Q: What does hybrid DFT (HSE06) give for Rh on Ge's site in rutile GeO2 in P42/mnm (charge +1, spin 1, about D2h symmetry)?
A: The summed spin population Σρ(Ge) is -0.01 electrons, the summed spin population Σρ(O) is 0.93 electrons and the summed spin population Σρ(Rh) is 1.09 electrons.